CuZn₃ (space group P6₃/mmc, #194) was studied in r2SCAN, where its density of states within about 0.2 eV of the Fermi level equals 0.238 states/eV per atom. Within r2SCAN+D3(BJ)-ATM, BiLa₆AsO₁₂ (space group R-3, #148) is found to have a calculated band gap of 2.6 eV. Within rVV10, HfSn₂SiO₆ (space group R3, #146) is found to have a bulk modulus of 46 GPa. Hf2SnSb3 (space group P-4m2) (+2.25% biaxial strain in the (100) plane) was studied in r2SCAN (remark: without LO-TO splitting), where its highest zone-center phonon equals 193 cm⁻¹. Pt₃TeS₂Se₃ (space group Cm, #8) (-2% uniaxial strain parallel to [010]) was studied in r2SCAN+D3(BJ), where its longest distance from S to its first shell of neighbours equals 2.439 Å and its mean transverse strain equals 1.307 %. Within HSE06, ordered In₀.₇₅Al₀.₂₅As₀.₂₅Sb₀.₇₅ (space group Cm, #8) is found to have a formation energy of -0.3 eV per atom. Within rev-vdW-DF2, ordered Sb₂Se₂Te₀.₅S₀.₅ (space group P2/m, #10) (-1.5% equibiaxial strain in (001)) is found to have a volume of 28 Å³ per atom. In₂Sc₂N (space group R-3m, #166) was studied in PBEsol, where its lowest optical phonon at the zone centre (negative if imaginary) equals 47.87 cm⁻¹. Within WC, Al₂Zn₂Y (space group I4/mmm, #139) is found to have a volume of 18 Å³ per atom. Within DD-RSH-CAM, ordered In₀.₇₅Al₀.₂₅As (space group P3m1, #156) (ε_biax = +1.5% in the (0001) plane, all other strains zero) is found to have a calculated band gap of 0.7 eV. ordered Ge₀.₂₅Si₀.₇₅ (space group P-4m2, #115) (-0.75% equibiaxial strain in (001)) was studied in sX-LDA, where its calculated smallest direct gap equals 0.911 eV. InSn₂Au (space group P4/mmm, #123) was studied in r2SCAN, where its density equals 9.515 g/cm³, its mean distance to the nearest neighbour equals 3.202 Å, its lattice constant a equals 4.686 Å, its lattice constant c equals 4.365 Å and its mean distance from the Sn site to its 12 nearest neighbours equals 3.239 Å. Au₂RbPSe₄ (space group I222, #23) (under 1.5 GPa pressure) was studied in HSE06 (remark: without LO-TO splitting), where its highest zone-center phonon equals 446 cm⁻¹. Within LDA, Al₄Ir₅W (space group P4/mmm, #123) (remark: doubtful: it includes the strain energy of another functional's geometry) is found to have a formation energy of -0.8 eV per atom. ordered LiMg₀.₅Zn₀.₅Sb (space group P-4m2, #115) was studied in SOGGA, where its hole mass (harmonic mean over directions) equals 0.162 m_e, its shear modulus (Hill average) equals 26.95 GPa, its Young's modulus (Hill average) equals 67.12 GPa, its elastic constant C11 equals 83.25 GPa and its elastic constant C12 equals 18.60 GPa. TaNbAs4 (space group Cm) (+3% uniaxial strain along [001], other dimensions held) was studied in MACE-MPA-0 (machine-learned potential) (remark: without LO-TO splitting), where its highest zone-center phonon equals 245 cm⁻¹. TiMgK₂Te₄ (space group I-42m, #121) was studied in PET-OMAD-S (machine-learned potential), where its shear modulus (Hill average) equals 10.78 GPa, its Young's modulus (Hill average) equals 27.33 GPa, its elastic constant C11 equals 31.16 GPa, its elastic constant C12 equals 10.57 GPa, its elastic constant C13 equals 11.17 GPa and its elastic constant C33 equals 53.45 GPa. CGe2Pb5 (space group I-42m) was studied in HSE06, where its formation energy equals 0.6 eV per atom. MnTiBaAs₂O (space group Pmmm, #47) was studied in AM05+U, where its magnetic moment equals 0.8 μB per atom. Within PET-OMat-S (machine-learned potential), MgSrNI (space group P-6m2, #187) is found to have a shear modulus (Hill average) of 20.79 GPa, a Young's modulus (Hill average) of 54.70 GPa, an elastic constant C11 of 87.84 GPa, an elastic constant C12 of 45.99 GPa, an elastic constant C13 of 20.65 GPa and an elastic constant C33 of 95.75 GPa. Ag3Tl2BiO6 (space group C2/m) (+1.6% biaxial strain in the (100) plane, other dimensions held) was studied in PET-OMAD-S (machine-learned potential) (remark: without LO-TO splitting), where its highest zone-center phonon equals 501 cm⁻¹. Cu₃Ta (space group P-6m2, #187) was studied in PBEsol, where its volume equals 13 Å³ per atom. Within r2SCAN, AuPbCl3 (space group Pm) (on the lattice of AgPbCl3) (remark: without LO-TO splitting) is found to have a highest zone-center phonon of 328 cm⁻¹. Within HSE06, SnAu₂Ni₂Ag (space group Imm2, #44) (remark: doubtful: the cell and its end members may not have kept one structure) is found to have an energy of mixing from AgNi4Sn and AgAu4Sn in the F-43m structure of 30.11 meV/atom. rock-salt VC (space group Fm-3m, #225) (shear strain of +3.38% between the [110] and [001] directions) was studied in PET-OMat-S (machine-learned potential), where its lowest optical phonon at the zone centre (negative if imaginary) equals 555.2 cm⁻¹. RuNb₅ (space group P4/mmm, #123) was studied in HSE06, where its lowest optical phonon at the zone centre (negative if imaginary) equals 84.40 cm⁻¹. Within r2SCAN, Be3Cd2Zn2Se7 (space group R3m) (remark: without LO-TO splitting) is found to have a highest zone-center phonon of 552 cm⁻¹. infinite-layer CuSrO₂ (space group P4/mmm, #123) (shear strain of +2.25% between the [110] and [001] directions) was studied in PET-OMAD-S (machine-learned potential), where its lowest optical phonon at the zone centre (negative if imaginary) equals 144.2 cm⁻¹. Nb2CrMo3 (space group R-3m) was studied in r2SCAN+rVV10, where its density of states within about 0.4 eV of the Fermi level equals 1.017 states/eV per atom and its energy of mixing from NbCr2 and NbMo2 in the Fd-3m structure equals 18.12 meV/atom. Ca₆SeSTe₄ (space group C2/m, #12) was studied in r2SCAN, where its static dielectric constant equals 12. In₈N₅P₃ (space group P3m1, #156) was studied in PBEsol (remark: without LO-TO splitting), where its highest zone-center phonon equals 528 cm⁻¹. CoIr2Si6 (space group P-3m1) was studied in PBEsol (remark: without LO-TO splitting), where its highest zone-center phonon equals 365 cm⁻¹.